DFT results

- Sc₅MgZn₆ [Immm, no. 71]: r2SCAN highest phonon energy ħω_max 32 meV
- IrIn2 [Fddd]: PBEsol + spin-orbit coupling highest phonon energy ħω_max 27 meV
- YPt₂Sn [P6₃/mmc, no. 194]: PBEsol + spin-orbit coupling highest phonon energy ħω_max 24 meV
- Ti₄CN₃ [Pm-3m, no. 221]: r2SCAN highest phonon energy ħω_max 86 meV